crystal  space group  case  functional  remark  result  observed
Bi<sub>2</sub>O<sub>2</sub>Se(101) slab  I4/mmm, No. 139  3.7 Å film  DFT (LDA)  -  ionization energy 5.5 eV  Bi2O2Se (I4/mmm): ionisation energy = 5.1 eV (n-type, valence band level)
FeSbAs  Pmn21  (100) surface, 7.6 Å film  DFT-PBEsol  doubtful  calculated bandgap 0.0 eV  -
InTeI  P2<sub>1</sub>/c, No. 14  two-dimensional crystal, 1 layer  PBE+D3(BJ)  -  cleavage energy E<sub>cl</sub> 0.3 J m-2  -
Al<sub>2</sub>InGa<sub>9</sub>N<sub>12</sub>  Cm, No. 8  neutral Al-on-Ga antisite defect (site 4 of 6), 24-atom cell, from the pure elements  PBE+D3(BJ)  doubtful: it includes the strain energy of another functional's geometry  E<sub>f</sub> -1.8 eV  -
ordered MgSi<sub>0.5</sub>Ge<sub>0.5</sub>O<sub>3</sub>  R3, No. 146  -  MACE-MPA-0 (machine-learned potential)  -  bulk modulus K 176 GPa  -
CdInAlO<sub>4</sub>(11-20) slab  R3m, No. 160  5.0 Å film  DFT-HSE06  -  calculated bandgap 2.2 eV  -
MoPt2-type VPt<sub>2</sub>(001) slab  Immm, No. 71  16.9 Å film  DFT-PBE  -  mean nearest-neighbour distance 2.699 Å; geometric slab thickness excluding atomic radii 15.28 Å; shortest interatomic contact 2.693 Å  -
ordered In<sub>0.5</sub>Ga<sub>0.5</sub>P  P3m1, No. 156  -  DFT-r2SCAN  -  a 4.002 Å; length of lattice vector c 6.624 Å  -